When Mo3 Nb1 Ta2 (space group Amm2) (at the lattice parameters of NbW2Mo3) is calculated with HSE06 hybrid DFT, the DOS near E_F (about ±0.2 eV) is 0.538 states/eV per atom. When Ba2 Cu1 (space group P-3m1) is calculated with DFT (PBEsol), the DOS near E_F (about ±0.2 eV) is 0.894 states/eV per atom, the mean Fermi speed is 3.878 10⁵ m/s, the Drude plasma energy ħω_p averaged over directions is 3.058 eV, the basal-plane Drude plasma energy ħω_p is 3.080 eV, the Drude plasma frequency for light polarized along c is 3.014 eV and the directionally averaged resistivity–mean free path product is 23.12 10⁻¹⁶ Ω m². We ran r2SCAN+D3(BJ) on Ru1 Ta1 V1 W1 (space group P4mm) (-4.5% [110] uniaxial strain) and found that its DOS near E_F (about ±0.2 eV) is 0.422 states/eV per atom, its mean Fermi speed is 3.715 10⁵ m/s, its strain energy is 27.47 meV/atom and its σ (uniaxial, tension positive) is -12.84 GPa. When Ni1 Si1 (space group Pmmn) (shear strain of +4.5% between the [010] and [100] directions) is calculated with AM05, the DOS near E_F (about ±0.2 eV) is 0.287 states/eV per atom and the mean Fermi speed is 5.647 10⁵ m/s. When Hf6NiGe2 (space group P-62m) is calculated with BEEF-vdW, the DOS near E_F (about ±0.2 eV) is 0.871 states/eV per atom. When Ga1 La1 Y1 Zn1 (space group F-43m) is calculated with DFT (PBEsol), the DOS near E_F (about ±0.2 eV) is 0.899 states/eV per atom, the mean Fermi speed is 2.624 10⁵ m/s, the Hill-averaged shear modulus G_H is 33.44 GPa, the Hill Young's modulus E_H is 84.98 GPa, the C11 is 89.72 GPa and the C12 is 47.83 GPa. When Ga2 Pd1 Pt3 Y2 (space group P3m1) is calculated with WC, the DOS near E_F (about ±0.2 eV) is 0.502 states/eV per atom. When Cu1 Mg2 Ni1 (space group Fm-3m) is calculated with DFT-LDA, the DOS near E_F (about ±0.2 eV) is 0.400 states/eV per atom and the mean Fermi speed is 8.182 10⁵ m/s. We ran HSE06 hybrid DFT on bcc Ta and found that its DOS near E_F (about ±0.2 eV) is 1.065 states/eV per atom and its mean Fermi speed is 7.108 10⁵ m/s. When Ir5 Si1 (space group Cmmm) is calculated with MS-B86bl, the DOS near E_F (about ±0.2 eV) is 0.798 states/eV per atom. We ran DFT (PBEsol) on Ni2 Sc1 Zr1 (space group Fm-3m) (at the lattice parameters of ScZrRu2) and found that its DOS near E_F (about ±0.2 eV) is 0.914 states/eV per atom, its mean Fermi speed is 3.757 10⁵ m/s and its largest on-site spin moment is 0.000 μB. We ran DFT (PBEsol) on KRhF6 (space group R-3) and found that its DOS near E_F (about ±0.2 eV) is 1.004 states/eV per atom, its spin polarisation in the vicinity of the Fermi level is -100 % and its largest on-site spin moment is 1.042 μB. We ran r2SCAN meta-GGA on CaAg5Si (space group P4/mmm) and found that its DOS near E_F (about ±0.2 eV) is 0.314 states/eV per atom. When ordered Zr0.5Ti0.5Te2 (space group P2/m) (biaxially strained by +2.4% in the (100) plane, cell otherwise fixed) is calculated with r2SCAN+D3(BJ), the DOS near E_F (about ±0.2 eV) is 0.320 states/eV per atom, the strain energy is 10.47 meV/atom and the mean in-plane normal stress in the tension-positive convention is 2.279 GPa. When Ga1 Ir3 (space group Cmmm) is calculated with DFT (PBEsol), the DOS near E_F (about ±0.2 eV) is 0.723 states/eV per atom, the mean Fermi speed is 4.893 10⁵ m/s, the Drude plasma energy ħω_p averaged over directions is 6.679 eV and the directionally averaged resistivity–mean free path product is 7.322 10⁻¹⁶ Ω m². When B2 CoAl (space group Pm-3m) (+1.5% shear strain between [001] and [110]) is calculated with r2SCAN+rVV10, the DOS near E_F (about ±0.2 eV) is 0.394 states/eV per atom, the mean Fermi speed is 3.174 10⁵ m/s, the strain energy is 1.272 meV/atom and the shear stress τ is 2.462 GPa.